First-principles data

| Crystal | Space group | Functional | Result |
|---|---|---|---|
| TiC4 | R-3m, #166 | r2SCAN | formation energy 0.4 eV atom⁻¹ |
| RhAlO3 | R3c, #161 | HSE06 | magnetic moment 0.0 μB/atom |
| ScSbTe3 | R3m, #160 | HSE06 | theoretical energy band gap 0.9 eV |
| AuAg2 | Immm, #71 | r2SCAN | spin polarization P of the electric current (P < 0 for minority spin) 0.00 %; lowest intraband plasma frequency over all polarization directions 7.98 eV; free-carrier plasma frequency along the direction where it is highest 8.40 eV; resistivity–mean free path product 10.1 10⁻¹⁶ Ω m²; resistivity × electron MFP, best axis 9.7 10⁻¹⁶ Ω m²; resistivity–mean free path product along the least favorable axis 10.6 10⁻¹⁶ Ω m² |